Calculated properties

DFT-PBEsol run on Au2CdPbS2Se2 in Fmm2, on the lattice of Ag2CdPbS2Se2 finished: N(E) within ~0.2 eV of EF = 0.441 states/eV per atom
DFT-PBEsol run on CGa2Hf4N in P-3m1, in the unit cell of Ti4Ga2CN finished: N(E) within ~0.2 eV of EF = 0.313 states/eV per atom